* rutile TiO<sub>2</sub>, sulfur replacing oxygen, at the chemical-potential limit giving the lowest formation energy, Δμ(S) = -0.67 eV, Δμ(O) = -3.42 eV (elemental references): r²SCAN with HSE06 band edges (remark: not checked against measurements) formation energy with Fermi level at valence band top (charge +5) -8.49 eV, formation energy with Fermi level at valence band top (charge +4) -6.80 eV, formation energy with Fermi level at valence band top (charge +2) -1.57 eV, formation energy with Fermi level at valence band top (charge +1) 0.29 eV, formation energy with Fermi level at valence band top (charge 0) 1.79 eV
* 4H-SiC, interstitial platinum, optimal growth conditions for doping, Pt at -0.86 eV on a chemical-potential scale where the pure element is 0: r²SCAN with HSE06 band edges (remark: a lower state may be missing; an unsure finite-size correction; not checked against measurements) formation energy with Fermi level at valence band top (charge +4) 8.22 eV, formation energy with Fermi level at valence band top (charge +3) 8.25 eV
* Ge, interstitial potassium, optimal growth conditions for doping, K at -0.58 eV on a chemical-potential scale where the pure element is 0: r²SCAN with HSE06 band edges (remark: an unsure finite-size correction; a lower state may be missing; not checked against measurements) formation energy with Fermi level at valence band top (charge +1) 3.25 eV, formation energy with Fermi level in mid gap 3.63 eV
* Si, substitutional lead, at the chemical-potential limit giving the lowest formation energy, Δμ(Pb) = 0 eV, Δμ(Si) = 0 eV (elemental references): r²SCAN with HSE06 band edges (remark: not checked against measurements) formation energy with Fermi level at valence band top (charge 0) 1.40 eV, formation energy with Fermi level in mid gap 1.40 eV
* α-SnO, interstitial magnesium, optimal growth conditions for doping, Mg at -3.13 eV on a chemical-potential scale where the pure element is 0: r²SCAN+rVV10 with HSE06 band edges (remark: an unsure finite-size correction; a lower state may be missing; not checked against measurements) formation energy with Fermi level at valence band top (charge +2) 3.71 eV, formation energy with Fermi level at valence band top (charge +1) 3.85 eV, formation energy with Fermi level in mid gap 3.99 eV
* BN (F-43m), interstitial Zn, in the growth that favours it most, with chemical potentials relative to the elements of 0 eV for Zn: r²SCAN with HSE06 band edges (remark: a lower state may be missing; not checked against measurements) formation energy with Fermi level at valence band top (charge +2) 8.81 eV, formation energy with Fermi level at valence band top (charge +1) 12.31 eV, formation energy with Fermi level in mid gap 14.60 eV
* β-Ga<sub>2</sub>O<sub>3</sub> (C2/m), fluorine replacing oxygen, 4i Wyckoff site, 3 Ga neighbours, mean distance 1.91 Å, most favourable growth conditions, Δμ_F = -3.82 eV and Δμ_O = -3.37 eV relative to the elemental phases: r²SCAN with HSE06 band edges (remark: not checked against measurements) formation energy with Fermi level at valence band top (charge +1) -3.06 eV, formation energy with Fermi level in mid gap -0.96 eV
* InAl7N8 (Cm), W on Al's site, an ordered alloy, on the 4b site with 4 N neighbours at a mean 1.90 Å, with chemical potentials relative to the elements of -1.09 eV for W and -3.06 eV for Al: r²SCAN with HSE06 band edges (remark: the defect may not keep this charge in a larger cell; not checked against measurements) formation energy with Fermi level at valence band top (charge -2) 13.44 eV
* AlAs, tellurium replacing arsenic, at the chemical-potential limit giving the lowest formation energy, Δμ(Te) = -0.95 eV, Δμ(As) = -1.25 eV (elemental references): r²SCAN with HSE06 band edges + a hydrogenic model with r²SCAN's band mass (remark: not checked against measurements) formation energy with Fermi level at valence band top (charge 0) 1.14 eV
* rutile GeO<sub>2</sub> (P4<sub>2</sub>/mnm), interstitial boron, optimal growth conditions for doping, B at -2.26 eV on a chemical-potential scale where the pure element is 0: r²SCAN with HSE06 band edges (remark: a lower state may be missing; an unsure finite-size correction; not checked against measurements) formation energy with Fermi level at valence band top (charge +3) -4.76 eV, formation energy with Fermi level in mid gap 0.87 eV
* GaSb, oxygen replacing antimony, at the chemical-potential limit giving the lowest formation energy, Δμ(O) = -3.56 eV, Δμ(Sb) = -0.38 eV (elemental references): r²SCAN+rVV10 with HSE06 band edges (remark: an unsure finite-size correction; not checked against measurements) formation energy with Fermi level at valence band top (charge -1) 3.17 eV, formation energy with Fermi level at valence band top (charge -2) 4.32 eV, formation energy with Fermi level at valence band top (charge -3) 5.11 eV
* YAG (Y<sub>3</sub>Al<sub>5</sub>O<sub>12</sub>) (Ia-3d), sulfur replacing oxygen, at the chemical-potential limit giving the lowest formation energy, Δμ(S) = 0 eV, Δμ(O) = -2.56 eV (elemental references): r²SCAN with HSE06 band edges (remark: the defect may not keep this charge in a larger cell; not checked against measurements) formation energy with Fermi level at valence band top (charge -1) 9.21 eV